PBEsol run on cotunnite hafnium oxide, ε_biax = +1.2% in the (001) plane finished: strain-induced change in total energy = 3.743 meV atom⁻¹, avg. in-plane stress (+ = tension) = 4.993 GPa